First-principles data

alpha-cristobalite-like CO2 (space group P41212)
functional: HSEsol
calculated band gap: 8.90 eV

orthorhombic In2 N5 Sc2 Y1 (space group #71), +2% equibiaxial strain in (100)
functional: PBEsol
a-axis length: 3.255 angstrom
lattice parameter b: 4.768 angstrom
c lattice constant: 16.47 angstrom
ρ: 6.216 g/cm3
mean distance to the closest neighbouring atom: 2.285 angstrom
shortest N nearest-neighbour distance: 2.248 angstrom

orthorhombic Ni1 Pt1 Si2 (space group #26)
functional: PBEsol
lowest ω_opt(Γ) (< 0 if imaginary): 79.19 cm⁻¹

trigonal Ga1 In1 N3 Sc1 (space group #156), uniaxial strain ∥ [11̄00]: +1.5%
functional: PET-MAD-S 1.6 (machine-learned potential)
total energy per atom referenced to zero strain: 1.609 meV per atom
uniaxial stress σ (positive in tension): 2.566 GPa

monoclinic ordered Ga₂Se₁.₅Te₁.₅ (space group #10)
functional: HSE06
calculated band gap: 0.00 eV

orthorhombic ordered In₀.₅Al₀.₅As₀.₅Sb₀.₅ (space group #46), Ima2 ordered phase
functional: PBEsol
ρ: 4.923 g/cm3
mean distance to the closest neighbouring atom: 2.581 angstrom
a-axis length: 8.638 angstrom
lattice parameter b: 8.645 angstrom
c lattice constant: 12.23 angstrom

tetragonal Ba2 O6 Sn1 Ti1 (space group #123), uniaxial strain ∥ [001]: +2.4%
functional: rigid-ion Morse (force field)
volume: 13.5 Å³ per atom

monoclinic Nb2 O8 Ti1 V1 (space group #8), uniaxial strain ∥ [010]: +1.5%
functional: PBEsol
remark: doubtful: the average over energy may be far from the value at the Fermi level itself, and can even change the other way
DOS near EF (about ±0.4 eV): 0.404 states/eV per atom
spin polarization near the Fermi level: 63.69 %